Computed values

At the r2SCAN meta-GGA level, Ar-segregated Mo(001)/TiN(001) coincidence interface (one solute atom per 0.79 nm², matched at 8:9 surface cells, rotated by 45°, TiN strained by -0.7% and -0.7%) (remark: not checked against measurements; an idealized interface, with no sites tried inside the TiN; a lower, rearranged form isn't counted) shows a solute segregation energy to the free Mo fracture surface relative to a substitutional site in bulk Mo (negative if bound) of -8.82 eV.
According to r2SCAN meta-GGA, Bi at the Σ9 (114)[1-10] symmetric tilt grain boundary in bcc Mo (one solute atom per 0.84 nm²) (remark: not checked against measurements) has a solute energy at the fracture surface, left in place after cleavage, relative to substitutional solution in bulk Mo (negative = segregates) of -4.01 eV.
At the r2SCAN meta-GGA level, Ti at the coincidence interface of Mo(110) with Ti(0001) (one solute atom per 1.05 nm², matched at 15:14 surface cells, rotated by 0.4°, Ti strained by 1.4% and -0.6%) (remark: not checked against measurements; an idealized interface, with no sites tried inside the Ti; the partner has distorted; a lower, rearranged form isn't counted; the host has moments that may be an artifact) shows a solute segregation energy to the free Mo fracture surface relative to a substitutional site in bulk Mo (negative if bound) of -0.08 eV.
According to r2SCAN meta-GGA, S at the Mo(110)/N-terminated wurtzite AlN(000$\bar{1}$) coincidence interface (one solute atom per 0.84 nm², matched at 6:5 surface cells, rotated by 19.5°, AlN strained by 1.4% and -0.6%) (remark: not checked against measurements; an idealized interface, with no sites tried inside the AlN) has a solute segregation energy to the free Mo fracture surface relative to a substitutional site in bulk Mo (negative if bound) of -4.67 eV.